## w-AlN, H–Zn complex (H_i–Zn_Al), charge +1, spin 1/2, about Cs symmetry, nucleus: Al with 4 N at 1.87 to 1.90 Å, 1.9 Å from the atom with the most spin, mean of 2 alike
HSE06 results
²⁷Al quadrupolar coupling constant: 3.42 MHz
η: 0.77
∫(ρ↑ − ρ↓) dV over the atom's Voronoi cell: -0.002 electrons
site-projected net spin of s character (PAW sphere): -0.003 electrons
p-projected spin magnetization within the atom's PAW sphere: -0.004 electrons
d-projected spin magnetization within the atom's PAW sphere: 0.004 electrons